DFT results

Compound & System & Theory & Remark & Result \\
\hline
hydrogenated amorphous silicon-carbon alloy (a-SiC:H) with 42 at.% H (model composition Si₄₀C₄₄H₆₀) & reaction Si-C + NH3 → Si-NH2 + H-C of one molecule with one Si-C bond, one 1.92 Å bond chosen for a low-energy saddle point, first shell 1 H + 3 C around the attacked Si and 4 Si around the leaving C, whose remaining bonds make angles of 82°, 110° and 130° with that bond & r²SCAN+rVV10 & this method missed its lab check on reaction energies; the glass is a bond-switching model; the molecule falls apart with no barrier & reaction energy (from the free gas and the empty glass, negative if favourable) -0.48 eV \\
pristine TiC(100) & reaction HfCl4 → HfCl3* + Cl*, in-plane cell area 1.21 nm² & rev-vdW-DF2//r²SCAN+rVV10 & not checked against measurements & reaction energy (from the separated reactants to the adsorbed products) -1.04 eV \\
clean AlN(101̄0) & etch step F2(g) → F (on 1 Al) + F (on 1 N) (F2 breaking its F-F bond), A_cell = 0.93 nm² & r²SCAN+rVV10 & not checked against measurements & reaction energy (from the separated reactants to the product) -6.29 eV \\
conversion of adsorbed AlH(CH₃)₂ and adsorbed TaBr₅ into adsorbed AlH(CH₃)₂Br and adsorbed TaBr₄ on Al-terminated Al₃Ta(110) & - & RPBE//rev-vdW-DF2 & this method puts whole depositions too far uphill & reaction energy (each species adsorbed separately) -1.08 eV \\
the reaction Mo(PhMe)2* + O* → Mo(cyclo[C(CH2)CHCHCHCHCH])(PhMe)* + OH* on Mo(110) & - & RPBE//rev-vdW-DF2 & this method puts whole depositions too far uphill & reaction energy (each species adsorbed separately) -0.97 eV \\
pristine NiAl(110) & reaction MoO2Cl2 → MoOCl2* + O*, in-plane cell area 0.92 nm² & optB88-vdW//r²SCAN+rVV10 & not checked against measurements; other bonds change too & reaction energy (from the separated reactants to the adsorbed products) -1.92 eV \\
cleavage of hydrogen from surface-bound Si₃H₈, with SiH₃SiHSiH₃ and H both staying adsorbed, on NiSi₂(111) terminated by silicon & - & RPBE//rev-vdW-DF2 & not checked against measurements & reaction energy (each species adsorbed separately) -0.73 eV \\
Cu2O(100) with 5.6 bridging OH per nm² (a model of copper's native oxide) & reaction Ru(EtCp)2 → Ru(EtCp)* + EtCp* (Ru(EtCp)2 = bis(ethylcyclopentadienyl)ruthenium), 1.43 nm² cell & HSE06-D3(BJ)//r²SCAN+rVV10 & not checked against measurements & reaction energy (from the separated reactants to the adsorbed products) 1.94 eV \\
AlF₃ in the amorphous phase & ligand transfer F* + Hhfac → hfac* + HF, which hands hfac to a top Al atom (originally bonded to 5 F), 1.39 nm² slab cell & rev-vdW-DF2//r²SCAN+rVV10 & not checked against measurements; one site of one small amorphous model; the product has a lower form & reaction energy (from the separated reactants to the separated products) 0.55 eV; desorption energy of the gaseous product 0.44 eV \\
bare Ru(0001) & reaction Ru(tmm)(CO)3 → Ru(tmm)(CO)2* + CO* (Ru(tmm)(CO)3 = tricarbonyl(trimethylenemethane)ruthenium) at a full inhibitor layer of benzotriazole (bound by benzotriazole → C6H5N3*; 1.9 per nm²), 1.57 nm² cell & r²SCAN+rVV10 & not checked against measurements; the inhibitors move aside, over an unknown barrier & reaction energy (from the separated reactants to the adsorbed products) -2.59 eV \\
clean Si(001)-2×1, strained by −1.5% in its plane & reaction Si2H6(g) → SiH3* + SiH3* (dissociative adsorption; the two halves go to facing atoms of two dimer rows) at whichever two nearby dimer atoms give the lowest path (bare Si and bare Si), 2.29 nm² cell & r²SCAN+rVV10 & not checked against measurements; a state with two lone dangling bonds may have a lower, spin-polarized form & reaction energy (from the separated reactants to the product) -2.17 eV \\
the reaction WOCl4* + AlH3* → AlH3Cl* + WOCl3* on W(110) & - & RPBE//rev-vdW-DF2 & this method puts whole depositions too far uphill & reaction energy (each species adsorbed separately) -1.66 eV \\
amorphous SiO₂ with 4.1 OH per 100 Å² of surface & reaction [C4H11O2Si]* + Mo(CO)6 → [C4H11O2Si]Mo(CO)5* + CO at a full inhibitor layer of butyltrihydroxysilane (bound by Si(nBu)(OH)3 + H* → SiC4H11O2* + H2O; 2.8 per nm²), in-plane cell area 1.45 nm² & ωB97M-V//r²SCAN+rVV10 & not checked against measurements; one patch of a glass that a learned potential made; the separated products may be too high; the slab has a lower form & reaction energy (from the separated reactants to the separated products) 0.24 eV \\
CH₃OH(ads) → CH₂OH(ads) + H(ads) on CoSi₂(110) with mixed Co/Si termination & - & RPBE//rev-vdW-DF2 & not checked against measurements & reaction energy (each species adsorbed separately) 0.32 eV \\
elementary step SiHCH₃* + * → CH₃* + SiH* on tetragonal WSi₂(112) with Si termination & - & r²SCAN+rVV10//rev-vdW-DF2 & not checked against measurements & reaction energy (each species adsorbed separately) -0.31 eV \\
the reaction COOH* → CO2* + H* on Si-terminated PtSi(011) (axes b < a < c) & - & rev-vdW-DF2 & not checked against measurements & reaction energy (each species adsorbed separately) -0.55 eV \\